DFT results

When hexagonal Bi1 Mg14 Zn1 (P-6m2, hexagonal) is calculated with DFT-r2SCAN, the resistivity times mean free path along worst axis is 17.7 ×10⁻¹⁶ Ω m².

We ran DFT-r2SCAN on tetragonal Cr1 Nb1 Ta4 (P4/mmm, tetragonal) and found that its interband ε2 (3 eV) is 19 and its interband ε2 (5 eV) is 16.

We ran r2SCAN+rVV10 on monoclinic Cl3 Ge1 Tl1 (P2$_{1}$/m, monoclinic) and found that its field gradient Vzz (Tl) is 3.38 ×10²¹ V/m², its field gradient's asymmetry (Tl) is 0.55, its field gradient Vzz (Ge) is -11.3 ×10²¹ V/m², its field gradient's asymmetry (Ge) is 0.07, its quadrupole coupling size (Ge) is 53.6 MHz and its highest NQR line (Ge) is 8.92 MHz.

We ran r2SCAN+U+rVV10 on trigonal As1 Cl6 Mn1 Rb1 (P312, trigonal) and found that its energy of formation is -1.4 eV per atom.

When cubic perovskite KMgCl$_{3}$ is calculated with DFT-r2SCAN, the bulk over shear modulus is 1.68, the longitudinal sound speed is 5.29 km/s, the transverse sound speed is 3.05 km/s, the mean sound speed is 3.38 km/s, the Debye temperature is 347 K and the minimum lattice thermal conductivity is 0.75 W/(m K).

When tetragonal Cu2 Nd1 O8 Sm3 (P4mm, tetragonal) is calculated with DFT-HSE06 (remark: 4f moments left out), the sizes of the largest moments within atomic spheres (Cu) is 0.66 μB.

When hexagonal Cu3 Ga1 Mg2 (P6$_{3}$/mmc, hexagonal) is calculated with DFT-r2SCAN, the nearest neighbours (Cu–Cu) is 2.45 Å, the nearest neighbours (Cu–Ga) is 2.48 Å and the nearest neighbours (Mg–Cu) is 2.85 Å.

When orthorhombic Bi1 Fe1 O7 Y2 (Imma, orthorhombic) is calculated with r2SCAN+U, the field gradient Vzz (Bi) is 35.3 ×10²¹ V/m², the field gradient's asymmetry (Bi) is 0.40, the quadrupole coupling size (Bi) is 361 MHz, the highest NQR line (Bi) is 59.3 MHz, the field gradient Vzz (Fe) is -6.83 ×10²¹ V/m² and the field gradient's asymmetry (Fe) is 0.95.

We ran DFT-r2SCAN on monoclinic Ga3 La3 Zn8 (C2/m, monoclinic) and found that its elastic constant (C11) is 135 GPa, its elastic constant (C12) is 39.3 GPa, its elastic constant (C13) is 32.7 GPa, its elastic constant (C22) is 144 GPa, its elastic constant (C23) is 49.0 GPa and its elastic constant (C33) is 130 GPa.

We ran DFT-r2SCAN on orthorhombic Au2 La5 Pd1 (Pbam, orthorhombic) and found that its nearest neighbours (La–Pd) is 2.89 Å and its nearest neighbours (La–Au) is 3.12 Å.

When triclinic Ag1 Cl8 H2 Np1 (P-1, triclinic) is calculated with r2SCAN+rVV10, the volume is 24 Å³ per atom.

We ran DFT-HSE06 on Ca2LuSbO6 (R-3) and found that its computed least direct gap is 5.85 eV, its computed band gap with spin-orbit coupling is 5.58 eV and its computed least direct gap with spin-orbit coupling is 5.84 eV.